GGA-PBE predicts that MnAlGe (manganese aluminum germanide) in P4/nmm has an E_f of -0.14 eV per atom. HSE gives K2PdClF3 in Amm2 a calculated smallest direct gap of 3.33 eV. r2SCAN+rVV10 gives PdTcBr₆ in R3 a ρ of 5.17 g cm⁻³, an energy relative to the most stable decomposition products of -1 meV/atom and an E_coh of 3.00 eV per atom. r2SCAN+rVV10 predicts that AgMgRhBr₆ in Fdd2 has a ρ of 5.01 g cm⁻³, an energy relative to the most stable decomposition products of 44 meV/atom and an E_coh of 3.06 eV per atom. In the lab, RbMnBr3 (P63/mmc) shows an ordered moment of 3.6 μB (CsNiCl3 type, for Mn, extrapolated to 0 K, neutron diffraction). r2SCAN+U+rVV10 predicts that RbMnBr₃ (rubidium manganese bromide) in P6₃/mmc has a max. atomic moment of 4.53 μ_B, a μ0M of 0.00 T and a lowest energy among non-FM spin configurations, referenced to FM of -27 meV per magnetic atom. r2SCAN+rVV10 predicts that Tl₂Hg₂PdCl₈ in C2/m has a shear modulus of 9.7 GPa and a Young's modulus of 25 GPa. HSE gives Ba₂MgF₆ in P3̄m1 a calculated Eg of 9.57 eV. r²SCAN gives Li₄Fe₆O₁₁ in C2 a max. atomic moment of 3.52 μ_B, a μ0M of 0.00 T and a lowest energy among non-FM spin configurations, referenced to FM of -438.1 meV per magnetic atom. r2SCAN+U predicts that Fe₃Cr₇O₁₆ in P1 has a volume per atom of 9.9 Å3/atom. r²SCAN predicts that half-Heusler TiNiPb has a calculated Eg of 0.41 eV. r2SCAN+U gives Fe₃(PO₄)₂ (ferrous phosphate) in P2₁/c (remark: the magnetic order is undecided) a total magnetic moment per atom of 0.31 μB per atom. GGA-PBE predicts that Sn3Ir2Se3 in R-3 has an E_f of -0.37 eV per atom. r2SCAN+rVV10 gives V₂O₂F in C2/m a volume per atom of 10.4 Å3/atom. r²SCAN predicts that Mn₂O₂(SeO₄) in C2 has an E_f of -1.41 eV per atom. PBEsol+DMFT at 600 K with a fixed double counting, paramagnetic gives MgFeGe in P4/nmm (double counting: fixed, kelvin: 600) a DMFT gap in the paramagnetic phase of 0.0 eV, a ratio of the DMFT effective mass to the band mass of 3.8, a Sommerfeld constant per formula unit calculated within DMFT of 33.3 mJ/(mol K²), a maximum persistent local moment μ_loc (one Cartesian component, paramagnetic DMFT) of 1.6 μ_B and a maximum DMFT instantaneous local moment √⟨m_z²⟩ of 2.22 μ_B. AFQMC on cohesion (with the RPA's size correction) predicts that MgP₄ (magnesium tetraphosphide) in P2₁/c has an AFQMC cohesive energy of 3.53 eV per atom and a relative correlation contribution to the cohesive energy of 54 %.